r²SCAN predicts that Sn₈HfBa₉O₂₇ in R-3, No. 148 has a calculated density of 7.29 g/cm³, an E_hull (compound itself excluded from the hull) of -1 meV atom⁻¹ and a cohesive energy per atom of 5.43 eV per atom.

r²SCAN predicts that DyGa2 in P6/mmm has a calculated density of 8.10 g/cm³, an E_hull (compound itself excluded from the hull) of -75 meV atom⁻¹ and a total DOS at the Fermi energy of 0.35 per eV per atom.

r²SCAN with independent particles and HSE06's gap gives Al₂SrTe₄ in I422, No. 97 an electronic contribution to the relative permittivity at the independent-particle level of 6.56, a polarization anisotropy of the absorption onset of 0.00 eV, a theoretical maximum solar cell efficiency for a film 500 nm thick of 3.1 % and an absorption coefficient at 589 nm of 0.00 per μm.

PBEsol predicts that InHg in R-3m, No. 166 has a calculated density of 10.64 g/cm³ and a total DOS at the Fermi energy of 0.41 per eV per atom.